Computed values

Task: estimate the r²SCAN on HSE06 geometries result for the (In$_{Hf}$–Ta$_{Hf}$) defect complex in baddeleyite-type HfO$_{2}$ (charge +1, spin 1/2, about C1 symmetry, nucleus: Hf with 7 O at 2.03 to 2.20 Å, 2.14 Å from the atom with the most spin).
Answer: Voronoi spin population of the atom -0.015 electrons